## Cu3TeS3Cl (R3m, #160), [1-100]–[11-20] shear strain: +4.5%
WC results
hole effective mass (harmonic mean over directions): 0.815 m_e

## berlinite AlPO4, [1-100]–[11-20] shear strain: +1.2%
optB88-vdW results
remark: doubtful
hole effective mass (harmonic mean over directions): 3.878 m_e

## NaMnO2 (P-1)
DFT (r2SCAN) results
remark: doubtful
hole effective mass (harmonic mean over directions): 2.739 m_e

## cubic diamond (C)
DFT (PBEsol) results
hole effective mass (harmonic mean over directions): 0.341 m_e
lab value: hole mass 0.75 m_e (diamond, 300 K, density-of-states)